We ran r2SCAN+rVV10 on orthorhombic Be2SnGeP4 (P2221) and found that its magnetic moment is 0.00 μB/atom.

We ran r2SCAN+rVV10 on monoclinic CoAlTe (cobalt aluminum telluride) (C2/m) and found that its formation energy is -0.10 eV/atom.

When the (110) surface of Pd5Te (C2/m) is calculated with r²SCAN (remark: on (110), next to Pd), the barrier to splitting gaseous CH4 in r2SCAN is 0.74 eV, the barrier to splitting adsorbed CH4 in r2SCAN is 0.87 eV, the transition-state energy for splitting CH4 in r2SCAN is 0.74 eV and the energy of CH4's fragments side by side in r2SCAN is 0.28 eV.

When cubic intermetallic TaFeSn (F-43m) is calculated with r²SCAN, the density is 10.90 g/cm³, the energy above competing phases is 117 meV/atom, the cohesive energy is 5.21 eV/atom and the states at Fermi level is 0.34 per eV per atom.

We ran r²SCAN on orthorhombic La4Au3Ge (lanthanum gold germanide) (Pmm2) and found that its volume is 27.8 Å³/atom.

When cubic YTi7N8 (yttrium titanium nitride) (Fm-3m) is calculated with r²SCAN, the formation energy is -1.85 eV/atom.

When Ba5Ru2O9I2 (R-3m) is calculated with r2SCAN+rVV10, the shear modulus is 25 GPa and the Young's modulus is 60 GPa.

When cubic Ca6ZrO8 (calcium zirconium oxide) (Fm-3m) is calculated with r²SCAN, the shear modulus is 73 GPa and the Young's modulus is 180 GPa.